Simulation summary

crystal  case  method  remark  kinetic isotope effect on the reverse rate constant, k$_H$/k$_D$, at 125 °C  kinetic isotope effect on the reverse rate constant, k$_H$/k$_D$, at 400 °C
oxygen vacancy near the a-La$_2$O$_3$/a-SiO$_2$ interface  5.9 Å into the amorphous SiO2 from interface 1, total charge +1, reaction: Si-H-Si → Si-Si + H on a nearby anion  r²SCAN + harmonic transition-state theory  one path at one site in one model; the products have a lower arrangement; only H's modes are counted; no tunnelling; not checked against measurements  4.4  2.6
an O vacancy near the interface of SiO2 on the polar faces of 4H-SiC  3.5 Å into the amorphous SiO2 from interface 1, the Si face, (0001), of 4H-SiC against SiO2, total charge +1, reaction: Si-H-Si → Si-Si + H on a nearby anion  r²SCAN + harmonic transition-state theory  one path at one site in one model; the products have a lower arrangement; only H's modes are counted; no tunnelling; not checked against measurements  4.0  2.4